First-principles data

formula, system, functional, remark, result
zinc blende AlN doped with 4.17% B on the cation sites, "cell and ions relaxed to zero stress, single Al46B2N48 SQS cell", HSE06 on r²SCAN+rVV10 geometries, this method missed its lab check, calculated bandgap energy (counting any defect levels) 4.50 eV
"HfO2:Ce in the polar orthorhombic phase at 12.5% cation substitution, the dopants filling adjacent (010) cation planes in turn", "Hf28Ce4O64 cell relaxed to zero stress, P reversal in 32 f.u., lowest-energy path obtained with no constraints imposed", HSE06 on r²SCAN+rVV10 geometries, -, calculated bandgap energy (at the transition state) 3.66 eV
polar orthorhombic (Pca21) ZrO2 with Ta on 12.5% of the cation sites and N on 6.25% of the anion sites, "stress-free, one quasi-random Zr28Ta4O60N4 cell", HSE, not checked against measurements, calculated bandgap energy (counting any defect levels) 4.52 eV
Ca-Ge co-doped wurtzite GaN with 8.33% Ca and 8.33% Ge on the cation sites, "stress-free, one Ga40Ca4Ge4N48 SQS, homogeneous ferroelectric reversal along the path through the layered-hexagonal nonpolar reference", HSE06 on r²SCAN+rVV10 geometries, -, calculated bandgap energy (at the transition state) 2.34 eV
polar orthorhombic (Pca21) ZrO2 with Y on 6.25% of the cation sites and Ta on 6.25% of the cation sites, "(001) film at +2% biaxial strain, one quasi-random Zr28Y2Ta2O64 cell, lowest unconstrained path found for polarization reversal in 32 formula units", HSE06 on r²SCAN+rVV10 geometries, -, calculated bandgap energy (at the transition state) 5.44 eV
perovskite SrTiO3 with 2 Gd for Sr and 1 Sr vacancy in 8 formula units, "lowest arrangement found, stress-free, space group Pmm2", HSE06 on r²SCAN+rVV10 geometries, not checked against measurements; 4f levels left out, calculated bandgap energy 3.46 eV
5-layer stack of WS2 in AbA CaC AcA BaB AbA stacking, "stacking notation starts at the bottom, capitals mark anions", r²SCAN+rVV10, not checked against measurements, calculated bandgap energy 1.23 eV
wurtzite-type AlN with boron substituted on 4.17% of the cation sites, "film orientation (0001), +3% biaxial strain, Al46B2N48 simulation cell, one quasi-random structure", GGA-PBEsol, the same calculation in HSE06 missed its lab check, calculated bandgap energy (counting any defect levels) 3.56 eV
P21/c monoclinic phase of Hf0.5Zr0.5O2 with Mg dopants at 3.12% of cation sites and charge-neutralizing O vacancies at 1.56% of sites, "film constrained in plane to the (111) net of the polar phase, biaxially strained by 0%, own lowest-energy orientation, alloy modeled by one Zr16Hf15MgO63 SQS", r²SCAN, not checked against measurements; the monoclinic phase is strongly distorted, calculated bandgap energy (counting any defect levels) 4.40 eV
bilayer SnSe2 stacked AbC AcB with one layer rotated in plane by 180°, "compressive normal stress of 4 GPa across the layers, letters run bottom to top, capital letters denote anions", rev-vdW-DF2 with spin-orbit coupling, not checked against measurements, calculated bandgap energy 0.41 eV
perovskite SrTiO3 with 3 Ba for Sr in 4 formula units, "lowest arrangement found, (001) film at -3% biaxial strain, space group P4mm", DD-PBE0 on r²SCAN+rVV10 geometries, not checked against measurements; for one orientation of the dopants, calculated bandgap energy 3.44 eV
Pca2_1 HfO2:Sn with 3.12% Sn on the cation sublattice and 1.56% uncompensated O vacancies on the O sublattice, "at zero stress, one Hf31SnO63 SQS realization, spatially uniform switching, roles of polar and spacer layers exchanged", HSE06 on r²SCAN+rVV10 geometries, another path to the same state is lower, calculated bandgap energy (at the transition state) 4.20 eV